Task: estimate the DFT-PBEsol result for the (010) surface of PtPdGeSi [P21/m] (7.2 Å film).
Answer: work function 4.74 eV

Task: estimate the vdW-DF-cx result for a lead atom occupying an aluminum lattice site (Pb_Al) (site 2 of 3) in ordered Al1.5Ga0.5O3 [R3] (1 in every 12 substituted).
Answer: net spin moment of the cell 0.937 μB and largest spin moment on one atom 0.249 μB

Task: estimate the DFT-r2SCAN result for a neutral Pd-on-Hf antisite (site 2 of 2) in D024 HfPd3 [P63/mmc] (32-atom cell, Hf-rich).
Answer: defect formation energy 4.50 eV

Task: estimate the HSE06@PBE result for a (100)-oriented surface of hafnium dioxide (HfO2) [P42/nmc] (8.8 Å thick).
Answer: theoretical band gap 4.91 eV
Experimentally, bulk HfO2 (phase not stated) has a band gap of 6.0 eV.

Q: What does DFT (LDA) give for a 2D sheet of β-plumbous oxide (2-layer slab)?
A: The cleavage energy is 0.27 J/m².

Task: estimate the SevenNet-l3i5 (machine-learned potential) result for a (010)-oriented surface of titanium monosilicide (TiSi) [Cmmm] (4.1 Å thick).
Answer: surface energy 1.29 J/m²

Task: estimate the LDA+U result for the (001) surface of karrooite (MgTi2O5) [Cmcm] (5.0 Å film) (remark: doubtful: it includes the strain energy of another functional's geometry).
Answer: surface energy 1.81 J/m²

Task: estimate the vdW-DF-cx result for BaCuGaP2(100) [I-4m2] (7.9 Å thick) (remark: doubtful: it includes the strain energy of another functional's geometry).
Answer: surface energy 0.85 J/m²

Q: What does DFT (LDA) give for Mn3SeTe2 [P-3m1]?
A: The density of states within about 0.4 eV of the Fermi level is 0.799 states/eV per atom, the spin polarisation near the Fermi level is -42.71 % and the largest spin moment on one atom is 3.973 μB.

Task: estimate the r²SCAN+SOC result for TiRuO4(100) [P-421m] (9.3 Å thick).
Answer: density of states within about 0.2 eV of the Fermi level 0.610 states/eV per atom

Q: What does DFT-PBEsol give for the (0001) surface of β-Si3N4 [P63/m] (5.8 Å film)?
A: The ionization potential is 6.24 eV.

Q: What does DFT-HSE06 give for ordered Hf0.75Zr0.25O2 [P-42m]?
A: The theoretical band gap is 6.10 eV.